## free-standing (112) slab of tetragonal (P42/nmc) Hf0.5Zr0.5O2 with 8 cation layers, orientation given in the axes of a 3.6 × 3.6 × 5.2 Å cell, Hf planes alternating with Zr planes, 4 H2O per surface, in-plane cell area 37 Å²
r2SCAN+rVV10 results
remark: not checked against measurements; it may have no barrier to the lower form; only metastable
expansion (+) or contraction (−) of the 1–2 cation layer spacing relative to bulk (numbering starts at the outermost layer, both faces averaged): 0.9 %
expansion (+) or contraction (−) of the 2–3 cation layer spacing relative to bulk (numbering starts at the outermost layer, both faces averaged): 0.6 %
expansion (+) or contraction (−) of the 3–4 cation layer spacing relative to bulk (numbering starts at the outermost layer, both faces averaged): 1.1 %
expansion (+) or contraction (−) of the 4–5 cation layer spacing relative to bulk (numbering starts at the outermost layer, both faces averaged): -0.2 %

## slab model of the orthorhombic Pca21 ZrO2 (111) surface (free-standing, 5 cation layers), polar axis ∥ c, uncapped, with in-plane lattice relaxation, areas quoted as cut
r2SCAN+rVV10 results
remark: this method missed its lab check
bulk-referenced out-of-plane strain between cation planes 1 and 2 (labeled from the face with positive bound polarization charge): 0.8 %
bulk-referenced out-of-plane strain between cation planes 2 and 3 (labeled from the face with positive bound polarization charge): 1.9 %
bulk-referenced out-of-plane strain between cation planes 3 and 4 (labeled from the face with positive bound polarization charge): 1.9 %
bulk-referenced out-of-plane strain between cation planes 4 and 5 (labeled from the face with positive bound polarization charge): 1.3 %

## a free-standing (100) film of 8 cation layers cut from tetragonal (P42/nmc) HfO2, indexed on a 3.6 × 3.6 × 5.2 Å cell, with 1 H2O taken up on each face per 37 Å² cell
r2SCAN+rVV10 results
remark: not checked against measurements; it may have no barrier to the lower form; sensitive to the arrangement of H; only metastable
relaxation of the metal-layer spacing d_1,2 compared with the bulk crystal (first layer on the side with the higher vacuum energy level): -8.7 %
relaxation of the metal-layer spacing d_2,3 compared with the bulk crystal (first layer on the side with the higher vacuum energy level): 4.3 %
relaxation of the metal-layer spacing d_3,4 compared with the bulk crystal (first layer on the side with the higher vacuum energy level): -1.5 %
relaxation of the metal-layer spacing d_4,5 compared with the bulk crystal (first layer on the side with the higher vacuum energy level): 2.7 %
relaxation of the metal-layer spacing d_5,6 compared with the bulk crystal (first layer on the side with the higher vacuum energy level): -4.8 %
relaxation of the metal-layer spacing d_6,7 compared with the bulk crystal (first layer on the side with the higher vacuum energy level): 12.4 %